Crystal	Space group	Method	Result
Sc6SeS5	No. 164	r2SCAN	D_calc 3.89 g/cm³; ΔE vs. competing phases 27 meV per atom; E_coh 5.52 eV atom⁻¹; DOS at the Fermi level 0.47 per eV per atom
Re2AgB3	No. 164	r²SCAN+rVV10	D_calc 13.11 g/cm³; ΔE vs. competing phases 47 meV per atom; E_coh 6.65 eV atom⁻¹; DOS at the Fermi level 0.26 per eV per atom
Be2SiSe4	I-4	r2SCAN	D_calc 4.28 g/cm³; ΔE vs. competing phases 56 meV per atom; E_coh 3.90 eV atom⁻¹
Cu2NiSnO4	P2/m	r²SCAN+U	D_calc 6.29 g/cm³; ΔE vs. competing phases 20 meV per atom
Na3LiMg4Al2(PO4)6	No. 5	r2SCAN	D_calc 3.39 g/cm³; ΔE vs. competing phases 49 meV per atom; E_coh 5.40 eV atom⁻¹
Zr2TiGeO8	No. 82	r²SCAN+rVV10	D_calc 5.66 g/cm³; ΔE vs. competing phases -3 meV per atom; E_coh 6.88 eV atom⁻¹
LiAlSn3	No. 115	r²SCAN+rVV10	D_calc 4.77 g/cm³; ΔE vs. competing phases 58 meV per atom; E_coh 3.23 eV atom⁻¹; DOS at the Fermi level 0.05 per eV per atom
Cs4Mg3Br4Cl6	No. 139	r2SCAN	D_calc 3.67 g/cm³; ΔE vs. competing phases 22 meV per atom; E_coh 3.35 eV atom⁻¹